crystal; space group; system; method; remark; result
intermetallic NiAl; Pm-3m; suspended (110)-oriented film, 3.04 nm in thickness,, 15 monolayers, 300 K, transport along [001]; r²SCAN; not checked against measurements; "G_ball/W (ΔEF = -0.2 eV) 36.5 G₀/nm; G_ball/W (ΔEF = -0.1 eV) 36.2 G₀/nm; G_ball/W (ΔEF = +0.1 eV) 35.7 G₀/nm; G_ball/W (ΔEF = +0.2 eV) 35.2 G₀/nm"
Mo3Si (molybdenum silicide); Pm-3n; suspended (100)-oriented film, 0.43 nm in thickness,, 3-layer slab, Mo/Si-terminated on both sides, transport along the lower-conductivity in-plane <100> direction at 300 K; r²SCAN; "not checked against measurements; magnetic here, unlike the bulk, perhaps spuriously"; "G_ball/W (ΔEF = -0.2 eV) 5.13 G₀/nm; G_ball/W (ΔEF = -0.1 eV) 5.00 G₀/nm; G_ball/W (ΔEF = +0.1 eV) 5.08 G₀/nm; G_ball/W (ΔEF = +0.2 eV) 5.10 G₀/nm"
intermetallic Mo3Al; Pm-3n; suspended (100)-oriented film, 0.68 nm in thickness,, 5-layer slab, Al/Mo-terminated on both sides, transport along the lower-conductivity in-plane <100> direction at 300 K; PBEsol on rescaled r²SCAN geometries; "not checked against measurements; functionals differ widely on its moments"; "Sharvin conductance per unit width 5.88 G₀/nm; ballistic Landauer conductance per cross-sectional area G/A 0.673 ×10¹⁵ S/m²; specific ballistic conductance (G/A) divided by its bulk value 1.21; fraction of bulk conductivity at the same constant scattering time 1.01"
Rh; Fm-3m; suspended (111)-oriented film, 1.76 nm in thickness,, slab of 8 atomic layers, ordered O adlayer (8 atoms/nm²) on the top surface, 300 K, transport along [1-21]; PBEsol on rescaled r²SCAN geometries; "not checked against measurements; functionals differ widely on its moments"; "Sharvin conductance per unit width 35.8 G₀/nm; ballistic Landauer conductance per cross-sectional area G/A 1.59 ×10¹⁵ S/m²; specific ballistic conductance (G/A) divided by its bulk value 0.684; fraction of bulk conductivity at the same constant scattering time 0.488"
intermetallic RuAl; Pm-3m; suspended (100)-oriented film, 1.04 nm in thickness,, 7 atomic planes, Al termination on each side, ordered O adsorption on the top surface at 5.6 atoms nm⁻², [010] transport at 300 K; r²SCAN; not checked against measurements; "Sharvin conductance per unit width 8.54 G₀/nm; ballistic Landauer conductance per cross-sectional area G/A 0.634 ×10¹⁵ S/m²; specific ballistic conductance (G/A) divided by its bulk value 0.500; fraction of bulk conductivity at the same constant scattering time 0.455; ballistic conductance ratio G/G_clean (same crystallographic direction) 0.839"
Cu; Fm-3m; suspended (111)-oriented film, 1.24 nm in thickness,, slab of 6 atomic layers, ordered N adlayer (9 atoms/nm²) on the top surface, 300 K, transport along [1-21]; RPBE on rescaled r²SCAN geometries; not checked against measurements; "G_ball/W (ΔEF = -0.2 eV) 13.5 G₀/nm; G_ball/W (ΔEF = -0.1 eV) 13.9 G₀/nm; G_ball/W (ΔEF = +0.1 eV) 12.2 G₀/nm; G_ball/W (ΔEF = +0.2 eV) 10.8 G₀/nm"
MoP (molybdenum phosphide); P-6m2; suspended (10-10)-oriented film, 0.56 nm in thickness,, 4 atomic layers thick, inequivalent surfaces, P termination on top, current in the [0001] direction at 300 K; PBEsol on rescaled r²SCAN geometries; not checked against measurements; "G_ball/W (ΔEF = -0.2 eV) 7.07 G₀/nm; G_ball/W (ΔEF = -0.1 eV) 6.14 G₀/nm; G_ball/W (ΔEF = +0.1 eV) 4.67 G₀/nm; G_ball/W (ΔEF = +0.2 eV) 5.02 G₀/nm"
W; Im-3m; suspended (110)-oriented film, 0.67 nm in thickness,, slab of 3 atomic layers, ordered Cl adlayer (7 atoms/nm²) on the top surface, 300 K, transport along [1-1-1]; PBEsol on rescaled r²SCAN geometries; "not checked against measurements; the adsorbed atoms are so close that they probably repel and overlap"; "Sharvin conductance per unit width 9.30 G₀/nm; ballistic Landauer conductance per cross-sectional area G/A 1.08 ×10¹⁵ S/m²; specific ballistic conductance (G/A) divided by its bulk value 1.13; fraction of bulk conductivity at the same constant scattering time 0.673; ballistic conductance ratio G/G_clean (same crystallographic direction) 0.724"
Au; Fm-3m; suspended (111)-oriented film, 4.05 nm in thickness,, 17 monolayers, 300 K, transport along [10-1]; r²SCAN; not checked against measurements; "G_ball/W (ΔEF = -0.2 eV) 45.6 G₀/nm; G_ball/W (ΔEF = -0.1 eV) 46.0 G₀/nm; G_ball/W (ΔEF = +0.1 eV) 47.1 G₀/nm; G_ball/W (ΔEF = +0.2 eV) 47.4 G₀/nm"
TaN (tantalum nitride); P-6m2; suspended (0001)-oriented film, 1.01 nm in thickness,, 7 atomic layers, Ta-terminated on both sides, T = 300 K, transport along [1-100]; r²SCAN; "not checked against measurements; magnetic here, unlike the bulk, perhaps spuriously; functionals differ widely on its moments; another spin state competes"; "G_ball/W (ΔEF = -0.2 eV) 8.99 G₀/nm; G_ball/W (ΔEF = -0.1 eV) 7.51 G₀/nm; G_ball/W (ΔEF = +0.1 eV) 5.63 G₀/nm; G_ball/W (ΔEF = +0.2 eV) 5.01 G₀/nm"
CoSi2 (cobalt silicide); Fm-3m; suspended (111)-oriented film, 1.84 nm in thickness,, atomic layers: 18, termination: Si on Co (both surfaces), as-cut outer layer spacing: 0.77 Å, adsorbate: N (ordered, top surface), coverage: 8.2 atoms/nm², temperature: 300 K, current direction: [1-21]; PBEsol on rescaled r²SCAN geometries; not checked against measurements; "Sharvin conductance per unit width 15.5 G₀/nm; ballistic Landauer conductance per cross-sectional area G/A 0.652 ×10¹⁵ S/m²; specific ballistic conductance (G/A) divided by its bulk value 0.796; fraction of bulk conductivity at the same constant scattering time 0.616; ballistic conductance ratio G/G_clean (same crystallographic direction) 0.803"
Ru; P63/mmc; free-standing 0.7 nm thick (10-10) film, 6 atomic layers, both faces Ru-terminated and cut 0.78 Å above the next layer, with 8.7 N atoms/nm² adsorbed in an ordered layer on the top face, 300 K, current along [1-210]; RPBE on rescaled r²SCAN geometries; "not checked against measurements; functionals differ widely on its moments"; "G_ball/W (ΔEF = -0.2 eV) 9.53 G₀/nm; G_ball/W (ΔEF = -0.1 eV) 10.6 G₀/nm; G_ball/W (ΔEF = +0.1 eV) 11.5 G₀/nm; G_ball/W (ΔEF = +0.2 eV) 12.1 G₀/nm"
Al; Fm-3m; suspended (111)-oriented film, 1.15 nm in thickness,, slab of 5 atomic layers, ordered Cl adlayer (7.3 atoms/nm²) on the top surface, 300 K, transport along [10-1]; RPBE on rescaled r²SCAN geometries; "not checked against measurements; the adsorbed atoms are so close that they probably repel and overlap"; "G_ball/W (ΔEF = -0.2 eV) 13.7 G₀/nm; G_ball/W (ΔEF = -0.1 eV) 13.0 G₀/nm; G_ball/W (ΔEF = +0.1 eV) 14.8 G₀/nm; G_ball/W (ΔEF = +0.2 eV) 14.4 G₀/nm"
Mo; Im-3m; free-standing 1.78 nm thick (110) film, 8 atomic layers, with 7.1 F atoms/nm² adsorbed in an ordered layer on the top face, 300 K, current along [1-1-1]; PBEsol on rescaled r²SCAN geometries; not checked against measurements; "Sharvin conductance per unit width 25.0 G₀/nm; ballistic Landauer conductance per cross-sectional area G/A 1.09 ×10¹⁵ S/m²; specific ballistic conductance (G/A) divided by its bulk value 0.848; fraction of bulk conductivity at the same constant scattering time 0.621; ballistic conductance ratio G/G_clean (same crystallographic direction) 0.792"
Ta; Im-3m; free-standing 2.34 nm thick (110) film, 10 atomic layers, 300 K, current along [001]; r²SCAN; not checked against measurements; "G_ball/W (ΔEF = -0.2 eV) 53.2 G₀/nm; G_ball/W (ΔEF = -0.1 eV) 51.1 G₀/nm; G_ball/W (ΔEF = +0.1 eV) 47.2 G₀/nm; G_ball/W (ΔEF = +0.2 eV) 44.2 G₀/nm"
RhAl; Pm-3m; free-standing 2.95 nm thick (110) film, 14 atomic layers, 300 K, current along [1-10]; PBEsol + non-self-consistent spin-orbit coupling on rescaled r²SCAN geometries; not checked against measurements; "G_ball/W (ΔEF = -0.2 eV) 13.0 G₀/nm; G_ball/W (ΔEF = -0.1 eV) 13.0 G₀/nm; G_ball/W (ΔEF = +0.1 eV) 14.9 G₀/nm; G_ball/W (ΔEF = +0.2 eV) 17.6 G₀/nm"
WSi2 (tungsten silicide); I4/mmm; suspended (110)-oriented film, 0.91 nm in thickness,, 4 monolayers, 300 K, transport along [1-10]; RPBE on rescaled r²SCAN geometries; not checked against measurements; "Sharvin conductance per unit width 6.65 G₀/nm; ballistic Landauer conductance per cross-sectional area G/A 0.561 ×10¹⁵ S/m²; specific ballistic conductance (G/A) divided by its bulk value 4.22; fraction of bulk conductivity at the same constant scattering time 2.71"
Ir; Fm-3m; suspended (100)-oriented film, 1.16 nm in thickness,, slab of 6 atomic layers, ordered H adlayer (6.7 atoms/nm²) on the top surface, 300 K, transport along [011]; PBEsol + non-self-consistent spin-orbit coupling on rescaled r²SCAN geometries; not checked against measurements; "Sharvin conductance per unit width 17.9 G₀/nm; ballistic Landauer conductance per cross-sectional area G/A 1.20 ×10¹⁵ S/m²; specific ballistic conductance (G/A) divided by its bulk value 0.620; fraction of bulk conductivity at the same constant scattering time 0.424; ballistic conductance ratio G/G_clean (same crystallographic direction) 0.824"
RuSi (ruthenium silicide); Pm-3m; suspended (111)-oriented film, 0.76 nm in thickness,, 9 atomic layers, Si-terminated on both sides, T = 300 K, transport along [1-21]; PBEsol on rescaled r²SCAN geometries; not checked against measurements; "Sharvin conductance per unit width 6.86 G₀/nm; ballistic Landauer conductance per cross-sectional area G/A 0.703 ×10¹⁵ S/m²; specific ballistic conductance (G/A) divided by its bulk value 1.55; fraction of bulk conductivity at the same constant scattering time 0.821"
intermetallic Al3Sc; Pm-3m; suspended (111)-oriented film, 0.71 nm in thickness,, slab of 3 atomic layers, ordered Cl adlayer (3.5 atoms/nm²) on the top surface, 300 K, transport along [10-1]; PBEsol on rescaled r²SCAN geometries; not checked against measurements; "Sharvin conductance per unit width 2.77 G₀/nm; ballistic Landauer conductance per cross-sectional area G/A 0.304 ×10¹⁵ S/m²; specific ballistic conductance (G/A) divided by its bulk value 0.528; fraction of bulk conductivity at the same constant scattering time 0.249; ballistic conductance ratio G/G_clean (same crystallographic direction) 0.917"
TaAs; I41md; free-standing 1.17 nm thick (001) film, 8 atomic layers, unlike faces with the top one Ta-terminated, 300 K, current along the more conductive in-plane <100> axis; RPBE on rescaled r²SCAN geometries; "not checked against measurements; a lower magnetic state may have been missed"; "G_ball/W (ΔEF = -0.2 eV) 6.85 G₀/nm; G_ball/W (ΔEF = -0.1 eV) 6.17 G₀/nm; G_ball/W (ΔEF = +0.1 eV) 4.38 G₀/nm; G_ball/W (ΔEF = +0.2 eV) 4.59 G₀/nm"
NiSi (nickel silicide); Pnma; suspended (010)-oriented film, 1.84 nm in thickness,, slab of 11 atomic layers, ordered O adlayer (3.5 atoms/nm²) on the top surface, 300 K, transport along [001]; PBEsol on rescaled r²SCAN geometries; not checked against measurements; "G_ball/W (ΔEF = -0.2 eV) 7.26 G₀/nm; G_ball/W (ΔEF = -0.1 eV) 8.06 G₀/nm; G_ball/W (ΔEF = +0.1 eV) 7.78 G₀/nm; G_ball/W (ΔEF = +0.2 eV) 7.61 G₀/nm"
IrAl; Pm-3m; free-standing 0.64 nm thick (110) film, 3 atomic layers, with 7.9 H atoms/nm² adsorbed in an ordered layer on the top face, 300 K, current along [001]; PBEsol on rescaled r²SCAN geometries; not checked against measurements; "Sharvin conductance per unit width 7.66 G₀/nm; ballistic Landauer conductance per cross-sectional area G/A 0.935 ×10¹⁵ S/m²; specific ballistic conductance (G/A) divided by its bulk value 2.73; fraction of bulk conductivity at the same constant scattering time 2.09; ballistic conductance ratio G/G_clean (same crystallographic direction) 0.865"
Nb; Im-3m; suspended (110)-oriented film, 0.23 nm in thickness,, conduction along [001] at 300 K, thickness of 1 atomic plane; r²SCAN; not checked against measurements; "Sharvin conductance per unit width 7.94 G₀/nm; ballistic Landauer conductance per cross-sectional area G/A 2.62 ×10¹⁵ S/m²; specific ballistic conductance (G/A) divided by its bulk value 1.37; fraction of bulk conductivity at the same constant scattering time 1.56"
CoAl; Pm-3m; free-standing 0.73 nm thick (111) film, 9 atomic layers, both faces Al-terminated, 300 K, current along [10-1]; r²SCAN on rescaled PBEsol geometries; not checked against measurements; "G_ball/W (ΔEF = -0.2 eV) 8.84 G₀/nm; G_ball/W (ΔEF = -0.1 eV) 8.14 G₀/nm; G_ball/W (ΔEF = +0.1 eV) 6.44 G₀/nm; G_ball/W (ΔEF = +0.2 eV) 5.59 G₀/nm"
MoSi2 (molybdenum silicide); I4/mmm; suspended (001)-oriented film, 0.78 nm in thickness,, atomic layers: 6, termination: Si on Mo (both surfaces), as-cut outer layer spacing: 1.29 Å, adsorbate: N (ordered, top surface), coverage: 9.7 atoms/nm², temperature: 300 K, current direction: [010]; r²SCAN; not checked against measurements; "G_ball/W (ΔEF = -0.2 eV) 2.87 G₀/nm; G_ball/W (ΔEF = -0.1 eV) 3.71 G₀/nm; G_ball/W (ΔEF = +0.1 eV) 5.83 G₀/nm; G_ball/W (ΔEF = +0.2 eV) 5.81 G₀/nm"
PtSi; Pnma; free-standing 1.08 nm thick (010) film, 6 atomic layers, 300 K, current along [100]; r²SCAN; not checked against measurements; "Sharvin conductance per unit width 5.78 G₀/nm; ballistic Landauer conductance per cross-sectional area G/A 0.413 ×10¹⁵ S/m²; specific ballistic conductance (G/A) divided by its bulk value 0.905; fraction of bulk conductivity at the same constant scattering time 0.563"
NiSi2 (nickel silicide); Fm-3m; suspended (100)-oriented film, 1.26 nm in thickness,, 9 atomic layers, Si-terminated on both sides, T = 300 K, transport along [001]; r²SCAN; not checked against measurements; "G_ball/W (ΔEF = -0.2 eV) 11.9 G₀/nm; G_ball/W (ΔEF = -0.1 eV) 11.3 G₀/nm; G_ball/W (ΔEF = +0.1 eV) 11.5 G₀/nm; G_ball/W (ΔEF = +0.2 eV) 10.9 G₀/nm"
WC; P-6m2; free-standing 0.76 nm thick (10-10) film, 6 atomic layers, unlike faces with the top one C-terminated, 300 K, current along [0001]; RPBE on rescaled r²SCAN geometries; "not checked against measurements; a lower magnetic state may have been missed; functionals differ widely on its moments"; "Sharvin conductance per unit width 9.78 G₀/nm; ballistic Landauer conductance per cross-sectional area G/A 0.993 ×10¹⁵ S/m²; specific ballistic conductance (G/A) divided by its bulk value 4.34; fraction of bulk conductivity at the same constant scattering time 3.00"
intermetallic CuAl2; I4/mcm; suspended (110)-oriented film, 0.99 nm in thickness,, 9 atomic layers, Al termination on both faces, as-cut d12 = 1.35 Å to the subsurface Al layer, ordered F overlayer on the top face, coverage 4.9 atoms nm⁻², T = 300 K, I ∥ [1-1-1]; PBEsol on rescaled r²SCAN geometries; not checked against measurements; "Sharvin conductance per unit width 7.87 G₀/nm; ballistic Landauer conductance per cross-sectional area G/A 0.615 ×10¹⁵ S/m²; specific ballistic conductance (G/A) divided by its bulk value 0.626; fraction of bulk conductivity at the same constant scattering time 0.416; ballistic conductance ratio G/G_clean (same crystallographic direction) 0.635"
PtAl; P213; free-standing 0.24 nm thick (100) film, 2 atomic layers, both faces Al/Pt-terminated and cut 0.92 Å above the next Al/Pt layer, 300 K, current along the less conductive in-plane <100> axis; PBEsol + non-self-consistent spin-orbit coupling on rescaled r²SCAN geometries; not checked against measurements; "Sharvin conductance per unit width 3.96 G₀/nm; ballistic Landauer conductance per cross-sectional area G/A 1.26 ×10¹⁵ S/m²; specific ballistic conductance (G/A) divided by its bulk value 6.38; fraction of bulk conductivity at the same constant scattering time 10.8"
Ni2Si (nickel silicide); Pnma; suspended (001)-oriented film, 0.7 nm in thickness,, [100] transport at 300 K, 12 atomic layers, two Ni-terminated surfaces with an as-cut outer Ni–Si interlayer distance of 0.64 Å; r²SCAN; not checked against measurements; "G_ball/W (ΔEF = -0.2 eV) 6.55 G₀/nm; G_ball/W (ΔEF = -0.1 eV) 6.48 G₀/nm; G_ball/W (ΔEF = +0.1 eV) 6.03 G₀/nm; G_ball/W (ΔEF = +0.2 eV) 6.44 G₀/nm"